We ran r2SCAN on a neutral B interstitial in MgRh3B [Pm-3m] (35-atom cell, from the pure elements) and found that its formation energy is -0.69 eV.

We ran r2SCAN on a neutral vacant As site (site 2 of 2) in Sc₄As₃Se [Cmmm, orthorhombic] (relative to the pure elements, supercell of 32 atoms) and found that its formation energy is 3.78 eV.

We ran PET-OMat-S (machine-learned potential) on a neutral Sn vacancy in Ni8Sn2Sb [Immm] (33-atom cell, from the pure elements) and found that its formation energy is 3.14 eV.

When a neutral vacant Se site in Ag₃SeF₂ [Immm, orthorhombic] (relative to the pure elements, supercell of 30 atoms) is calculated with SOGGA11 (remark: doubtful: it includes the strain energy of another functional's geometry), the formation energy is 0.04 eV.

When a neutral vacant Rh site in Rh₂Pd₇ [P3̄1m, trigonal] (27-atom cell, Pd-rich growth conditions) is calculated with r2SCAN, the formation energy is 1.56 eV.

We ran MACE-MPA-0 (machine-learned potential) on a neutral interstitial N atom in IrAg₂Zn₅ [C2/m, monoclinic] (relative to the pure elements, supercell of 32 atoms) and found that its formation energy is 1.65 eV.

When a neutral interstitial O atom in MoPt₂ [Cmcm, orthorhombic] (36-atom cell, Pt-rich growth conditions) is calculated with PBEsol, the formation energy is 1.48 eV.

When neutral interstitial Hg in Cd₅Hg₂Se₇ [P1, triclinic] (relative to the pure elements, supercell of 28 atoms) is calculated with r2SCAN+D4, the formation energy is 2.04 eV.